1. Ba2Ca2SbBiS in I4mm, N substituting for S, 1 in 5: r²SCAN+SOC (remark: doubtful: it includes the strain energy of another functional's geometry) substitutional energy 2.08 eV